At the DFT (r2SCAN) level, Ga₂Mg₃La (30-31) (P6/mmm) shows a surface formation energy of 0.89 J m-2.
According to r2SCAN+rVV10, Sb₃Se₄ (01-15) (R-3m) has a surface formation energy of 0.15 J m-2.
At the DFT (r2SCAN) level, Ru₂Tl₂O₇ pyrochlore (331) shows a surface formation energy of 1.04 J m-2.
According to DFT (r2SCAN), Co (111) (Fm-3m) has a surface formation energy of 2.41 J m-2. In the lab, Co (Fm-3m) shows a mean surface energy of 1.95 J/m² (solid-vapour, near melting point).
According to DFT (r2SCAN), the (111) surface of Nb4NiGe (P4/mcc) (no spin) has a surface formation energy of 2.33 J m-2.
At the DFT (r2SCAN) level, Ni₁₂Li₂Si₇ (10-11) (P-6) (spin-unpolarized) shows a surface formation energy of 1.80 J m-2.
At the DFT (r2SCAN) level, V₂EuK₃O₈ (100) (P2₁/m) shows a surface formation energy of 0.39 J m-2.
At the DFT (r2SCAN) level, the (001) surface of Li3Mg8Ag (C2/m) shows a surface formation energy of 0.80 J m-2.
At the DFT (r2SCAN) level, InNi₂Sc (110) (Fm-3m) (spin-unpolarized) shows a surface formation energy of 1.44 J m-2.
At the DFT (r2SCAN) level, V₂TaN₃ (010) (C2/m) (remark: perhaps lowered by a distortion) shows a surface formation energy of 1.64 J m-2.
According to DFT (r2SCAN), AuAgK₂ (010) (Cmcm) has a surface formation energy of 0.31 J m-2.
At the r2SCAN+D4 level, the (100) surface of SiTe (Pnma) shows a surface formation energy of 0.21 J m-2.